Calculated properties

compound & symmetry & system & theory & remark & ionization energy [eV] \\
\hline
InGa2Al2As5(010) slab & Cm & slab thickness = 4.1 Å & r2SCAN meta-GGA & - & 5.64 \\
ordered Mg0.5Hg0.5S(11-20) slab & R3m & slab thickness = 6.2 Å & revPBE & - & 5.81 \\
PbCdTe2 & R3m & free-standing 2D crystal, 3-layer-thick film & vdW-DF-cx & doubtful & 5.41 \\
chalcopyrite CuInTe2(110) slab & - & slab thickness = 6.5 Å & DFT (PBEsol) & - & 4.85 \\